1. rhombohedral AlCl3 (space group R-3, no. 148), at 4.5 GPa: CHGNet 0.3.0+D3(BJ) (machine-learned potential) (remark: without LO-TO splitting) top zone-centre optical mode 424 cm⁻¹